Calculated properties

Crystal  Case  Functional  Remark  Adsorption energy prior to reaction (negative values indicate binding) [eV]  Reaction energy from separated reactants to separated products [eV]  E(adsorbed products before desorption) − E(separated reactants) [eV]  ΔE for desorption of the volatile product [eV]
α-cristobalite SiO2(101) at a hydroxyl coverage of 4.9 nm⁻² (one OH per silanol Si)  reaction O-H* + SiI4 → O-SiI3* + HI (first ligand exchange), cell area 1.63 nm²  HSE06-D3(BJ)//r²SCAN+rVV10 with a ωB97M-V cluster correction  not checked against measurements  -0.87  -0.75  -1.22  0.47